DFT results

the HF adsorbate on the Si termination of TiSi2(111) (C54 structure) with an existing fluorine adlayer of 15.4 atoms nm⁻² (1.36 nm² cell) was studied in rev-vdW-DF2 (remark: the surface itself rearranges; the layer rearranges into a lower form than its reference; the layer has a lower arrangement that the search missed; may include a further rebuilding of the surface), where its F-H bond length within the adsorbate equals 0.94 Å.